{"compound": "Li2ZrN2", "space_group": "P-3m1", "system": "-1.5% uniaxial strain along [11-20]", "method": "PBEsol", "static permittivity": 33}
{"compound": "LuLaO₃", "space_group": "P3m1, no. 156", "method": "PBEsol", "static permittivity": 21, "measured": "LuLaO3 (perovskite, Pnma): static permittivity 22 (single crystal)"}
{"compound": "LaYO3", "space_group": "P3m1", "system": "+2.4% biaxial strain in the (0001) plane", "method": "PBE", "static permittivity": 28, "measured": "LaYO3 (Pnma): static permittivity 29 (film, La2O3 and Y2O3 combined 1:1)"}
{"compound": "ZnMg₄O₅", "space_group": "C2/m, no. 12", "method": "PBE", "static permittivity": 13}
{"compound": "ZrO₂", "space_group": "P4₂/nmc, no. 137", "system": "-1% axial strain in the [110] direction", "method": "PBEsol", "static permittivity": 46, "measured": "unstrained ZrO2 (tetragonal, P42/nmc): static permittivity 26 (ceramic, 298 K, at 100 kHz)"}
{"compound": "ZnMgO₂", "space_group": "P3m1, no. 156", "system": "+1.5% biaxial (0001) strain at constant perpendicular cell length", "method": "PBEsol", "static permittivity": 8}
{"compound": "ZnMg₃O₄", "space_group": "P4/mmm, no. 123", "system": "-3% axial strain in the [001] direction", "method": "LDA", "static permittivity": 12}
{"compound": "InScN₂", "space_group": "R3̄m, no. 166", "system": "+1.6% biaxial (0001) strain at constant perpendicular cell length", "method": "PBEsol", "static permittivity": 53}
{"compound": "AlAs", "space_group": "F-43m", "system": "on the lattice of AlP", "method": "PBE", "static permittivity": 11, "measured": "unstrained AlAs (F-43m): static permittivity 10.06 (300 K)"}
{"compound": "ZrNBr", "space_group": "Pmmn, no. 59", "system": "in the ZrNI lattice", "method": "PBE+D3(BJ)", "static permittivity": 18}
{"compound": "SiC", "space_group": "P3m1", "method": "PBEsol", "static permittivity": 11, "measured": "SiC (phase not stated): static permittivity 9.7 (298 K)"}
{"compound": "CaC2-type BaC₂", "method": "PBE", "static permittivity": 12}